Calculated properties

formula; space group; functional; permittivity at 633 nm (ε1); permittivity at 633 nm (ε2)
YZnAl3; I4mm; r2SCAN; 0.46; 29
Ca2Pd4Sb3; Cmce, No. 64; r2SCAN; -3.0; 11